formula & system & method & remark & binding energy (positive if bound) relative to interstitial H 6.5 Å into the orthorhombic Hf0.5Zr0.5O2 (Fermi level at mid-gap of orthorhombic Hf0.5Zr0.5O2) [eV] \\
\hline
oxygen-vacancy–hydrogen complex near the interface of o-Hf$_{0.5}$Zr$_{0.5}$O$_2$(100) grown on a-Al$_2$O$_3$ & 0.0 Å deep in a-Al$_2$O$_3$, measured from interface 1 & HSE06 hybrid DFT & one site in one model; a lower structure may be missing; the passivant doesn't stay bonded at the defect; binding against interstitial H probably comes from the glass's unlike sites, not an attraction; its depth differs with its charge; not checked against measurements & 0.77 \\